Calculated properties

With r²SCAN, we obtain for Zr2CBi2 (space group #194) a magnetization M of 0.0 μ_B/atom.

Calculations on the (001) surface plane of Ta3Ni7Te2 (space group #115) (nonmagnetic calculation) with r²SCAN yield a workfunction of 4.2 eV.